Calculations on Hf2WRu (P4/mmm) with r2SCAN meta-GGA yield a bulk resistivity at room temperature of 12 μΩ-cm. With r2SCAN meta-GGA, we obtain for RhPdZnAl (No. 99) (fixed RhPdZnGa cell) a bulk resistivity at room temperature of 7 μΩ-cm. With DFT (PBEsol), we obtain for YSc$_{2}$Rh$_{3}$ (No. 123) a bulk resistivity at room temperature of 6 μΩ-cm. Calculations on Nb$_{4}$V$_{2}$C$_{3}$ (No. 157) with DFT (PBEsol) yield a bulk resistivity at room temperature of 45 μΩ-cm. Calculations on tungsten aluminum boride (No. 63) with r2SCAN meta-GGA yield a bulk resistivity at room temperature of 20 μΩ-cm. Calculations on BaRhAg$_{2}$ (No. 160) with DFT (PBEsol) yield a bulk resistivity at room temperature of 13 μΩ-cm. With DFT (PBEsol), we obtain for WTaPd$_{4}$ (No. 123) a bulk resistivity at room temperature of 12 μΩ-cm. With DFT (PBEsol), we obtain for Ti$_{3}$W$_{2}$Ru (No. 123) a bulk resistivity at room temperature of 20 μΩ-cm. With r2SCAN meta-GGA, we obtain for IrPtGeSi (Pmc21) a bulk resistivity at room temperature of 24 μΩ-cm. Calculations on MgGaPd$_{2}$ (No. 225) with DFT (PBEsol) yield a bulk resistivity at room temperature of 10 μΩ-cm. Calculations on AuCu$_{6}$Si (No. 187) with DFT (PBEsol) yield a bulk resistivity at room temperature of 9 μΩ-cm. With r2SCAN meta-GGA, we obtain for VWGe$_{2}$Si$_{2}$ (No. 12) (fixed TaWGe$_{2}$Si$_{2}$ cell) a bulk resistivity at room temperature of 22 μΩ-cm. With r2SCAN meta-GGA, we obtain for Ga$_{2}$NAs (No. 160) (at 6 GPa) a bulk resistivity at room temperature of 44 μΩ-cm. With r2SCAN meta-GGA, we obtain for Ni$_{2}$GeSi (No. 26) a bulk resistivity at room temperature of 10 μΩ-cm. With r2SCAN meta-GGA, we obtain for BaMgAl$_{3}$ (No. 119) (fixed BaMgGa$_{3}$ cell) a bulk resistivity at room temperature of 20 μΩ-cm. With DFT (PBEsol), we obtain for TiCuGaAl (No. 47) (fixed HfCuGaAl cell) a bulk resistivity at room temperature of 16 μΩ-cm.